First-principles data

[DFT (LDA)] CsY2TlSe4 in P-6m2: frequency of the lowest Γ-point optical mode (negative values denote imaginary frequencies) = 40.75 1/cm